Calculated properties

## Mo1 O8 V2 [C2/m, #12], holes
HSE06 + spin-orbit coupling results
Seebeck coefficient at 300 K (doping 1e+18 per cm³): 700 μV/K
Seebeck coefficient at 300 K (doping 1e+19 per cm³): 502 μV/K
Seebeck coefficient at 300 K (doping 1e+20 per cm³): 306 μV/K
Seebeck coefficient at 300 K (doping 1e+21 per cm³): 130 μV/K

## Ag1 La1 O2 [P63/mmc, #194], holes
HSE06 + spin-orbit coupling results
Seebeck coefficient at 300 K (doping 1e+18 per cm³): 770 μV/K
Seebeck coefficient at 300 K (doping 1e+19 per cm³): 572 μV/K
Seebeck coefficient at 300 K (doping 1e+20 per cm³): 374 μV/K
Seebeck coefficient at 300 K (doping 1e+21 per cm³): 175 μV/K

## Fe4 Si3 Ti1 [P4/mmm, #123], holes
HSE06 + spin-orbit coupling results
Seebeck coefficient at 300 K (doping 1e+21 per cm³): 39 μV/K